compound & space group & method & calculated E$_g$ [eV] \\
\hline
CsF$_3$ & Pnnm, #58 & DFT-HSE06 & 4.27 \\
NiO$_2$Rb$_3$ & P4$_2$/mnm, #136 & DFT-r2SCAN & 0.75 \\